Computed values

- zeta′-Au5Sn, uniaxial ε_[0001] = +1.5%, ε⊥ = 0: r²SCAN lowest optical phonon at the zone centre (negative if imaginary) 29.08 cm⁻¹
- NiRhCu8 (P2/m, no. 10): PBEsol lowest optical phonon at the zone centre (negative if imaginary) 66.68 cm⁻¹
- PtAu5 (C2/m, no. 12), at 8 GPa: PBEsol lowest optical phonon at the zone centre (negative if imaginary) 69.15 cm⁻¹
- RbBeAs (P-6m2, no. 187): HSE06 lowest optical phonon at the zone centre (negative if imaginary) 80.82 cm⁻¹
- VFeF6 (R-3, no. 148), biaxially strained by -2% in the (0001) plane: r²SCAN lowest optical phonon at the zone centre (negative if imaginary) 133.4 cm⁻¹
- ZrGe2 (Cmcm, no. 63): HSE06 lowest optical phonon at the zone centre (negative if imaginary) 103.4 cm⁻¹
- tetradymite-type Bi2Te2Se (R-3m): GFN1-xTB (tight binding) lowest optical phonon at the zone centre (negative if imaginary) 41.77 cm⁻¹
- Cu2Sn2AsBiSb2 (C2, no. 5): PET-MAD-S 1.6 (machine-learned potential) lowest optical phonon at the zone centre (negative if imaginary) 43.07 cm⁻¹
- Cu3In (I4/mmm, no. 139): PBEsol lowest optical phonon at the zone centre (negative if imaginary) 107.1 cm⁻¹
- Ag2AlGaSSe3 (P1, no. 1): PBEsol lowest optical phonon at the zone centre (negative if imaginary) 23.45 cm⁻¹
- Mo2GeSi3 (P4/mmm, no. 123): PET-OMAD-S (machine-learned potential) lowest optical phonon at the zone centre (negative if imaginary) 156.6 cm⁻¹
- MnIn (P6/mmm, no. 191), ε_[11-20] = -2%, uniaxial: r²SCAN lowest optical phonon at the zone centre (negative if imaginary) 51.04 cm⁻¹
- Zr6CO5 (P4/mmm): SevenNet-l3i5 (machine-learned potential) lowest optical phonon at the zone centre (negative if imaginary) 51.35 cm⁻¹
- TiHg2Cu3 (P-3m1): HSE06 lowest optical phonon at the zone centre (negative if imaginary) 61.67 cm⁻¹
- Al2Si2O7 (C2/m): r2SCAN+D3(BJ) lowest optical phonon at the zone centre (negative if imaginary) 45.84 cm⁻¹, mean electronic relative permittivity 2.890, long-wavelength refractive index (mean over directions) 1.700; vs experiment: Al2Si2O7 (high-pressure phase): refractive index 1.757 (at 589 nm, mean index, synthesised above about 100 kbar, possible OH content)
- CuNiSb (F-43m, no. 216): PBEsol lowest optical phonon at the zone centre (negative if imaginary) 149.0 cm⁻¹, electron-phonon coupling constant λ 0.336, electrons' mean free path at 300 K 10.66 nm
- CrB-type YGe, biaxially strained by -0.8% in the (001) plane: r²SCAN lowest optical phonon at the zone centre (negative if imaginary) 111.7 cm⁻¹
- hexagonal MoP, +3% (11-20) biaxial strain, out-of-plane dimension fixed: PET-OMat-S (machine-learned potential) lowest optical phonon at the zone centre (negative if imaginary) 309.1 cm⁻¹
- HfSnGe2O8 (Cm, no. 8): HSE03 lowest optical phonon at the zone centre (negative if imaginary) 90.81 cm⁻¹
- S (Cmcm), at 2 GPa: rVV10 lowest optical phonon at the zone centre (negative if imaginary) 79.52 cm⁻¹
- BaHfAs2O8 (P-3): SevenNet-0 (machine-learned potential) lowest optical phonon at the zone centre (negative if imaginary) 42.87 cm⁻¹
- Cu2HgGeSTe2Se (Cm), on the lattice of Cu2HgSiSTe2Se: r²SCAN lowest optical phonon at the zone centre (negative if imaginary) 22.98 cm⁻¹
- BaPb3O4 (I4mm), +0.75% uniaxial strain along [100]: PBEsol lowest optical phonon at the zone centre (negative if imaginary) 57.75 cm⁻¹, mean electronic relative permittivity 6.260, long-wavelength refractive index (mean over directions) 2.502
- AgCuZnGeTe4 (I-4): r²SCAN lowest optical phonon at the zone centre (negative if imaginary) 41.78 cm⁻¹
- GdSnO (P4/nmm, no. 129): HSE06 lowest optical phonon at the zone centre (negative if imaginary) 41.82 cm⁻¹
- In2GaN3 (P3m1, no. 156): PET-OMAD-S (machine-learned potential) lowest optical phonon at the zone centre (negative if imaginary) 68.77 cm⁻¹
- As2STeSe (P2/m), on the lattice of Sb2STeSe: r2SCAN+rVV10 lowest optical phonon at the zone centre (negative if imaginary) -162.7 cm⁻¹
- AgBS2 (C2/c, no. 15), biaxially strained by -3% in the (001) plane: PET-OMat-S+D3(BJ) (machine-learned potential) lowest optical phonon at the zone centre (negative if imaginary) 47.05 cm⁻¹
- MgHg2S3 (P3m1, no. 156): r²SCAN lowest optical phonon at the zone centre (negative if imaginary) 18.62 cm⁻¹
- Ti2PtIrCu2Al2 (P-4m2, no. 115): PBEsol lowest optical phonon at the zone centre (negative if imaginary) 55.80 cm⁻¹, resistivity from phonons at 300 K (in the basal plane) 84.84 μΩ cm, resistivity from phonons at 300 K (along c) 87.40 μΩ cm, electron-phonon coupling constant λ 0.654, electrons' mean free path at 300 K 1.937 nm
- NaCl-type CrC, biaxially strained by -1.6% in the (110) plane: r²SCAN lowest optical phonon at the zone centre (negative if imaginary) 435.7 cm⁻¹
- HfZn2Si (P4/mmm): PBEsol lowest optical phonon at the zone centre (negative if imaginary) 114.6 cm⁻¹, resistivity from phonons at 300 K (in the basal plane) 10.46 μΩ cm, resistivity from phonons at 300 K (along c) 14.73 μΩ cm, electron-phonon coupling constant λ 0.378, electrons' mean free path at 300 K 10.56 nm